DFT results

formula; symmetry; system; method; remark; result
bare a-InGaZnO₄; -; "surface Zn atom (bonded to 3 O, and to As of the adsorbate; 1.6 Å below the adsorbate-free surface's top heavy atom) beside intact adsorbed AsH3, coverage 0.86 per nm²"; HSE06 ΔSCF on r²SCAN+rVV10 geometries; "its lab check passed, but had no case like this; one small patch, and a learned potential made the glass"; Zn 2p3/2 BE shift from the substrate signal 0.52 eV
amorphous SiO2 with 4.1 OH per nm²; -; "reaction O-[C4H12NSi]* + Ru(EtCp)2 → O-Ru(EtCp)* + [C4H12NSi]EtCp (Ru(EtCp)2 = bis(ethylcyclopentadienyl)ruthenium) at a full inhibitor layer of bis(dimethylamino)dimethylsilane (bound by SiMe2(NMe2)2 + H* → SiC4H12N* + C2H7N; 2.1 per nm²), less one molecule per cell,, 1.45 nm² cell, gas at 10 Pa"; transition-state theory on ωB97M-V//r²SCAN+rVV10; "not checked against measurements; a higher saddle may lie on the way; an unconfirmed saddle; one patch of a glass that a learned potential made; the reference layer relaxed to a lower form; the slab has a lower form; with estimated vibrations"; decadic logarithm of the rate coefficient in s⁻¹ for reaction out of the adsorbed state at 250 °C -29.2
β-Si₃N₄ (0001) facet functionalized with NH₂ at 6.0/nm² and NH at 6.0/nm²; -; "O atom (in C12H27HfO3; bonded to C and Hf; accepting an H bond from N; one of 3 alike) of the adsorbed product of the step N-H* + Hf(OtBu)4 → N-Hf(OtBu)3* + tBuOH, coverage 0.67 per nm²"; r²SCAN on r²SCAN+rVV10 geometries; the product may have lower forms; "ground-state q_Bader(O) -1.24 e; net Bader charge of the core-ionized oxygen atom, core-hole charge included -0.73 e; change in adsorbate Bader electron population from the ground state to the core-hole state (overestimates electron transfer) 0.15; highest minus lowest initial-state O 1s core-level shift (CLS) among like atoms 0.12 eV"
H₃PO₄-aided Si-N hydrolysis step in aqueous etching of hydrogen-rich nitride or polysilazane (cluster model SiH(NH₂)₂-NHSiH₃); -; 3 further explicit waters, etchant at 1 mol/L, associative path; PBE0-D3(BJ)/SMD//B3LYP-D4; this method missed its lab check; "Int3 adduct free energy vs. free reactants (25 °C) -39.0 kJ/mol; G_rel of the 4th intermediate (adduct, 25 °C, separated reactants as reference) -50.4 kJ/mol; G_rel of the 5th TS (Si-O bond scission, T = 25 °C, referenced to separated reactants) -27.3 kJ/mol; ΔG of the fifth intermediate (adduct) vs. separated reactants at 25 °C -66.7 kJ/mol; relative Gibbs energy of adduct IM6 at 25 °C (separated reactants = 0) -24.4 kJ/mol; free energy of the seventh intermediate, an adduct, with respect to the isolated reactants at 25 °C -48.3 kJ/mol"
RhCl(PF₃)₂* + SiH₃* → Rh(PF₃)₂* + SiH₃Cl* on Si-terminated RhSi(011) (MnP-type, b < a < c); -; -; rev-vdW-DF2; this method puts whole depositions too far uphill; reaction energy at infinite separation of the adsorbed species 0.55 eV
TaF3 adsorbed on N-terminated ε-TaN(10-11); -; -; RPBE//rev-vdW-DF2; the same calculation in rev-vdW-DF2 missed its lab check; "E_ad (negative = bound) -3.72 eV; formation energy relative to Ta(s), HF(g) and H₂(g) -4.62 eV"
amorphous-phase Ga₂O₃; -; "O atom (neighbours Ga at 1.91 Å (which has 5 O), Ga at 2.02 Å (6 O), Ga at 2.33 Å (5 O); H at 0.996 Å; 1.0 Å from the defect) at interstitial H (charge 0; as a hydroxyl; nearest metals Ga at 2.1 Å, Ga at 2.5 Å, Ga at 2.6 Å, Ga at 3.0 Å and Ga at 3.0 Å)"; HSE06 on r²SCAN geometries; "not checked against measurements; a learned potential made the glass; it may ionize in a larger cell; this form is never the stable one in HSE06"; "isotropic ¹⁷O hyperfine constant a_iso -132 MHz; principal value of A(¹⁷O) with the smallest magnitude -120 MHz; ¹⁷O hyperfine principal value (intermediate in magnitude) -120 MHz; largest-magnitude principal component of the oxygen-17 hyperfine interaction -157 MHz"
AlRh; No. 221; F randomly substituted for Rh, 2.8 per 100 lattice sites, or 6% of the Rh sites; DFT (PBEsol); many defects may have changed form on relaxing; "mass density 7.89 g/cm3; relative volume difference from the pristine crystal with the same number of sites (uncertain by 0.5 percentage points or more) 0.4 %"
H-terminated Si(110) (one H per surface Si atom); -; etch step (*Si)(*SiH)2SiH + H2O(g) → (*SiH)2SiH(OH) + *SiH (H2O breaking the Si-Si back bond), 1.25 nm² cell; rev-vdW-DF2//r²SCAN+rVV10; not checked against measurements; "energy of adsorption before reaction (negative = favourable) -0.13 eV; product energy relative to the separated reactants -0.16 eV"
gas-phase dissociative electron attachment e⁻ + RuCpMe → RuMe⁻ + Cp; -; -; B2GP-PLYP-D3(BJ)//ωB97X-D3(BJ); not checked against measurements; thermochemical threshold E_th(0 K) 3.59 eV
reaction Mo((CH3)3CN)2(N(CH3)2)2* → Mo(CH3C(CH2)(CH3)N)((CH3)3CN)(N(CH3)2)2* + H* on Mo(110) precovered with 1.7 N(CH3)2 per nm²; -; 1.75 nm² cell; harmonic transition-state theory on optB88-vdW//rev-vdW-DF2; "the same calculation in rev-vdW-DF2 missed its lab check on clean surfaces' barriers; may be too fast, as any rise to the separated fragments isn't counted"; "base-10 logarithm of the forward reaction rate constant in s⁻¹ at 200 °C 8.2; base-10 logarithm of the forward reaction rate constant in s⁻¹ at 300 °C 9.0; base-10 logarithm of the forward reaction rate constant in s⁻¹ at 400 °C 9.6; log10 of the reactive uptake coefficient at 300 °C, excluding site blocking by the layer 0.0"
M-phase (P21/c) HfO₂ (001) film with 6 layers of metal ions and vacuum on both sides; -; at +3% biaxial strain, bare; one-shot HSE06 on r²SCAN+rVV10 orbitals and geometries; "not checked against measurements; the k-mesh can miss a band edge"; "VBM depth below the mean vacuum level of the two faces 7.96 eV; electron affinity averaged over both surfaces 2.37 eV; calculated electronic band gap (counting any surface states) 5.59 eV"
the reaction (EtCp)* + O* → cyclo[C(CH2CH3)CCHCHCH]* + OH* on Ru(10-15); -; -; harmonic transition-state theory on RPBE//rev-vdW-DF2; -; "log10 of the forward rate coefficient in s⁻¹ per surface site at 200 °C, for unit coverages of the reactants -3.4; log10 of the forward rate coefficient in s⁻¹ per surface site at 300 °C, for unit coverages of the reactants -0.6; log10 of the forward rate coefficient in s⁻¹ per surface site at 400 °C, for unit coverages of the reactants 1.5; log10(k_rev/s⁻¹) at 300 °C, per site at unit coverages 4.1"
substitution of H₂PO₄⁻ for H₂O in aqueous [Co(H₂O)₆]³⁺ to form [Co(H₂PO₄)(H₂O)₅]²⁺; -; ligand, in any protonation state: phosphate; ωB97M-V/C-PCM//B3LYP-D4 with no outer waters; the same calculation in ωB97M-V/SMD missed its lab check; common logarithm of the equilibrium binding constant at 25 °C 22.3
Ga-substituted wurtzite AlN (16.7% cation-site substitution); -; stress-free, one quasi-random Al40Ga8N48 cell, uniform polarization reversal through the layered hexagonal structure; DFT-LDA; "the same calculation in r2SCAN+rVV10 missed its lab check; real films switch at far lower fields"; "ideal coercive field from the steepest point of the switching energy profile, forward 33.2 MV/cm; intrinsic coercive field for backward switching, from the steepest slope of the energy path 33.2 MV/cm"
F⁻ formation from gaseous BiOF by electron-induced ion-pair dissociation, leaving BiO⁺; -; -; B2GP-PLYP-D3(BJ)//ωB97X-D3(BJ); not checked against measurements; thermochemical threshold E_th(0 K) 8.55 eV
atomic Cl adsorbed on Ir(111) precovered with 7.8 CO per nm²; -; 1.03 nm² cell; optB88-vdW//rev-vdW-DF2; "the same calculation in rev-vdW-DF2 missed its lab check on clean surfaces; the layer rearranges into a higher form than its reference, and a lower one may exist"; "E_ad (negative = bound) -2.81 eV; change in adsorption energy relative to the clean surface (positive = weaker binding) 0.31 eV"
polar orthorhombic (Pca21) HfO2 with La on 6.25% of the cation sites and compensating vacancies on 1.56% of the O sites; -; (001) film at +2% biaxial strain, one quasi-random Hf30La2O63 cell; r²SCAN+rVV10; not checked against measurements; "lattice constant a 5.369 Å; b 5.144 Å; c-axis lattice constant 5.033 Å"
perovskite polymorph of CaZrO₃; -; (111) film at 0% biaxial strain, space group P21/c; DFT-LDA; not checked against measurements; "strain energy relative to the unstrained cell 13.0 meV per formula unit; average biaxial stress (+ tensile, − compressive) 1.8 GPa"
the gas-phase dissociative ionization e⁻ + RuFCl3 → RuFCl2⁺ + Cl + 2 e⁻; -; -; r²SCAN-D4//ωB97X-D3(BJ); "not checked against measurements; a ground state's spin is unsure"; thermochemical threshold E_th(0 K) 12.04 eV
gas-phase reaction Sb(OtBu)3 → Sb(OH)(OtBu)2 + Me2C=CH2; -; -; transition-state theory on PBE0-D3(BJ); not checked against measurements; "log10 k_uni (s⁻¹) in the high-pressure limit at 200 °C -10.3; log10 k_uni (s⁻¹) in the high-pressure limit at 300 °C -6.1; log10 k_uni (s⁻¹) in the high-pressure limit at 400 °C -3.0"
the gas-phase dissociative electron attachment e⁻ + GaMe3(AsH3) → GaMe2(AsH3) + CH3⁻; -; -; CCSD(T)//ωB97X-D3(BJ); not checked against measurements; thermochemical threshold E_th(0 K) 3.23 eV
cyclo[CCCH₂CH₂CHCHCHCH₂]* → cyclo[CCCH₂CH₂CCHCHCH₂]* + H* on Rh(211); -; -; harmonic transition-state theory on rev-vdW-DF2; this method missed its lab check on barriers; "base-10 logarithm of the forward reaction rate constant in s⁻¹ at 200 °C 6.3; base-10 logarithm of the forward reaction rate constant in s⁻¹ at 300 °C 7.5; base-10 logarithm of the forward reaction rate constant in s⁻¹ at 400 °C 8.3; log10(k_rev/s⁻¹) at 300 °C, per site at unit coverages 8.2"
wurtzite GaN; P63mc; interstitial Li, in the lowest form on its migration path; HSE06 hybrid DFT; not checked against measurements; "lowest of the three principal elastic dipole components, charge +1, Fermi level pinned to the VBM (positive = lattice dilation) 4.3 eV; intermediate principal double-force moment of the defect (elastic dipole, positive = expansive), charge +1, Fermi level at the top of the valence band 7.1 eV; highest principal component of the elastic dipole tensor, P_max (charge state +1, Fermi level at the valence band maximum, positive for expansion of the host) 7.1 eV"